reaction Ir(MeCp)(chd)* → Ir(MeCp)* + chd* on Ir(111) precovered with 5.6 CO per nm², 1.61 nm² cell, chd: 1,3-cyclohexadiene | optB88-vdW//rev-vdW-DF2 (remark: the same calculation in rev-vdW-DF2 missed its lab check on clean surfaces' barriers; includes a transfer of charge that depends on the cell, and is probably overstated; DFT didn't follow the whole path) | barrier height from the adsorbed reactant to the transition state: 0.79 eV